Ni3TiS5 (space group P-3m1) by PBE → enthalpy of formation -0.6 eV atom⁻¹
(11-20) MoB2P4 surface (space group R3m, no. 160) by r2SCAN → surface energy γ 2.1 J/m²